Computed values

formula & symmetry & system & method & theoretical widest DOS gap near the Fermi level E_F [eV] & theoretical gap between the highest occupied and lowest unoccupied levels [eV] \\
\hline
AgGeO5Ta & C2/c & substitutional Na on the Ag site (NaAg), 1 in 4 & DD-RSH-CAM & 5.583 & 5.583 \\